Computed values

Within DFT (LDA), a (10-10)-oriented Ti surface (P6/mmm) (12.9 Å film) is found to have a DOS within ~0.2 eV of E_F of 1.290 states/eV per atom.
A sheet of 3R-TaSe2 (4 layers) was studied in r²SCAN+rVV10, where its DOS within ~0.2 eV of E_F equals 0.747 states/eV per atom.
Within PBE+D3(BJ), a sheet of YScCl2 (P2/m) (1 layer) is found to have a DOS within ~0.2 eV of E_F of 1.073 states/eV per atom.
NbSe2 (R-3m) was studied in DFT (LDA), where its DOS within ~0.2 eV of E_F equals 0.580 states/eV per atom and its mean magnitude of the group velocity on the Fermi surface equals 4.828 10⁵ m/s.
Within DFT (LDA), a (100)-oriented In2Al5 surface (C2/m) (13.4 Å film) (remark: doubtful) is found to have a DOS within ~0.2 eV of E_F of 0.425 states/eV per atom.
Within PBE+D3(BJ), a sheet of SbGaSe2Te (R3m) (2 layers) (remark: doubtful) is found to have a DOS within ~0.2 eV of E_F of 0.162 states/eV per atom.
a (100)-oriented rutile RhO2 surface (4.5 Å film) was studied in DFT (LDA), where its DOS within ~0.2 eV of E_F equals 1.057 states/eV per atom.
a (100)-oriented TiMo5 surface (P2/m) (5.5 Å film) was studied in DFT-PBEsol, where its DOS within ~0.2 eV of E_F equals 1.185 states/eV per atom.